Computed values

YHBrI in P3̄m1, #164 by rVV10 (remark: doubtful: differences from other cells or methods may come from unequal k-meshes, smearings or other settings) => hole effective mass (harmonic mean over directions) 1.155 mₑ
Ag₂Al in P4/nmm, #129, (1 0 0) slab, film 4.3 angstroms in thickness by r²SCAN+SOC => γ_surf 1.06 J m⁻²
La2CuAl6Si4 in R-3m, (10-11) surface, 10.8 Å film by PBEsol => electronic DOS in a window of about ±0.2 eV centered on the Fermi energy 0.351 states/eV per atom
Mg₆Y₃ScCo₄ in Cm, #8 by r²SCAN+rVV10 => formation energy from the elements -0.04 eV/atom